{"formula": "orthorhombic Cd5ZnP2BiAs", "sg": "No. 38", "case": "(001) plane strained biaxially by +1.5%", "xc": "MACE-MPA-0 (machine-learned potential)", "atomic volume [A^3/atom]": 28}